formula	symmetry	case	theory	remark	Zr-91 spin-dipolar hyperfine constant A_dip (A∥ = A_iso + 2A_dip) [MHz]
baddeleyite (zirconia)	-	substitutional C impurity at the O site neighboring a substitutional N impurity at the O site (C(O)–N(O)), charge 0, spin 1/2, on the O site with 4 Zr at a mean 2.21 Å and the O site with 3 Zr at a mean 2.09 Å, about C1 symmetry, nucleus: Zr with 6 O at 2.07 to 2.31 Å and 1 C at 2.41 Å, 3.69 Å from the atom with the most spin	DD-PBE0 on HSE06 geometries	this charge is never the stable one; the isotropic part lacks core polarization	-6.01
HfZrO4	Pc	Sc on Hf's site next to Si on Hf's site, polar orthorhombic phase, Hf and Zr in alternate (001) planes, charge 0, spin 1/2, about C1 symmetry, nucleus: Zr with 7 O at 2.01 to 2.50 Å, 2.5 Å from the atom with the most spin	r2SCAN on HSE06 geometries	a lower, rearranged state exists; the isotropic part lacks core polarization; in a test radical the isotropic part was over 25% off the all-electron value	-0.33